Computed values

formula, symmetry, method, remark, result
3R-AgNiO2, R-3m, DFT-r2SCAN, the magnetic order is undecided, net magnetic moment μ 0.2 μ_B/atom
CuGa3O6, Pna2_1, DFT-r2SCAN, -, density 6.08 g/cm³; E_hull (compound itself excluded from the hull) 43 meV atom⁻¹; atomisation energy per atom 4.62 eV/atom
K5CdP2I, P63/mmc, DFT-r2SCAN, -, formation energy per atom -0.7 eV/atom
LaCu3O6, I4_1/a, DFT-r2SCAN, -, volume per atom 12 A^3/atom
Ca4SnBi4, P3m1, DFT-r2SCAN, -, calculated band gap 0.0 eV
LaHfNbO5, Pbca, r2SCAN+rVV10, -, net magnetic moment μ 0.0 μ_B/atom
(041)-oriented MnFe2B2 surface, Cmmm, DFT-r2SCAN, -, work function φ 4.5 eV
ZrSnO4, Cmmm, DFT-r2SCAN, -, volume per atom 13 A^3/atom
TiW3Mn4, P-4m2, DFT-r2SCAN, -, volume per atom 15 A^3/atom
Ga2MoSe6, P1, r2SCAN+rVV10, -, density 5.31 g/cm³; E_hull (compound itself excluded from the hull) 53 meV atom⁻¹; atomisation energy per atom 3.73 eV/atom
KSrMnRuO6, F-43m, DFT-HSE06, -, calculated band gap 0.9 eV
Mn4Os2O9, P-3c1, r2SCAN+U, -, formation energy per atom -1.7 eV/atom
AuInSe2, P4_2/m, DFT-r2SCAN, -, formation energy per atom -0.4 eV/atom
YNb3O6, P-62m, AFQMC on cohesion (against r2SCAN), -, cohesive energy correction ΔE_coh from AFQMC 0.20 eV/atom
Be19SiO2N10, P63/mmc, DFT-HSE06, -, calculated band gap 1.9 eV
Nd4Al2O9, P2_1/c, DFT-r2SCAN, -, bulk elastic modulus 128 GPa